## a-SiO2 (4.1 OH/nm²), reaction AlH3(NMe3) → AlH3* + NMe3 (AlH3(NMe3) = trihydrido(trimethylamine)aluminium) at a full inhibitor layer of (dimethylamino)trimethylsilane (bound by SiMe3(NMe2) + H* → SiC3H9* + C2H7N; 2.8 per nm²), A = 1.45 nm² per cell
ωB97M-V//r²SCAN+rVV10 results
remark: not checked against measurements; from a constrained structure, not a true saddle; one patch of a glass that a learned potential made; the products lie above the transition state; the slab has a lower form
apparent barrier (transition state vs. separated reactants): -0.01 eV
transition-state destabilization by the inhibitor (positive if raised), inhibited minus uninhibited surface at their respective best sites: 0.25 eV

## bare Ru(0001), reaction Hf(MeCp)2Me2 → C14H19Hf* + H* (by C-H scission; Hf(MeCp)2Me2 = dimethylbis(methylcyclopentadienyl)hafnium) at a full inhibitor layer of aniline (bound by aniline → C6H6N* + ½ H2; 1.9 per nm²), 1.57 nm² cell
r²SCAN+rVV10 results
remark: not checked against measurements
apparent barrier (transition state vs. separated reactants): -0.65 eV
activation barrier from the adsorbed state: 0.39 eV
transition-state destabilization by the inhibitor (positive if raised), inhibited minus uninhibited surface at their respective best sites: 2.07 eV
ΔE_rxn (separated reactants → adsorbed products): -1.42 eV

## bare TiN(100), reaction [C4H7O2]* + Ru(tmm)(CO)3 → [C4H7O2]Ru(tmm)(CO)2* + CO (Ru(tmm)(CO)3 = tricarbonyl(trimethylenemethane)ruthenium) at a full inhibitor layer of butanoic acid (bound by nPrCOOH → C4H7O2* + ½ H2; 5.6 per nm²), less one molecule per cell,, 1.78 nm² cell
rev-vdW-DF2//r²SCAN+rVV10 results
remark: not checked against measurements; from a constrained structure, not a true saddle
apparent barrier (transition state vs. separated reactants): 4.45 eV

## bare W(110), reaction [C6H12BO2]* + Hf(NMe2)4 → NMe2* + [C6H12BO2]Hf(NMe2)3* (Hf(NMe2)4 = tetrakis(dimethylamido)hafnium) at a full inhibitor layer of pinacolborane (bound by HBpin → BC6H12O2* + ½ H2; 2.7 per nm²), 1.48 nm² cell
r²SCAN+rVV10 results
remark: not checked against measurements; from a constrained structure, not a true saddle
apparent barrier (transition state vs. separated reactants): 3.94 eV
activation barrier from the adsorbed state: 4.71 eV

## clean (111) surface of copper, reaction HfCl4 → HfCl4* (between the inhibitors) at a full inhibitor layer of phenylphosphonic acid (bound by PhPO3H2 → PC6H6O3* + ½ H2; 4.7 per nm²), less one molecule per cell,, A = 1.48 nm² per cell
optB88-vdW//r²SCAN+rVV10 results
remark: not checked against measurements; the inhibitors move aside, over an unknown barrier; the top may be a constrained point on the way into the layer
apparent barrier (transition state vs. separated reactants): -0.34 eV
activation barrier from the adsorbed state: 0.38 eV

## a-HfO2 (6.7 OH/nm²), reaction [C6H6N]* + ZrCl4 → Cl* + [C6H6N]ZrCl3 at a full inhibitor layer of aniline (bound by aniline + OH* → C6H6N* + H2O; 4.2 per nm²), A = 1.19 nm² per cell
HSE06-D3(BJ)//r²SCAN+rVV10 results
remark: not checked against measurements; one patch of a glass that a learned potential made
apparent barrier (transition state vs. separated reactants): 0.59 eV
activation barrier from the adsorbed state: 1.31 eV
ΔE_rxn (separated reactants → adsorbed products): -1.07 eV
ΔE, separated reactants → separated products: 0.03 eV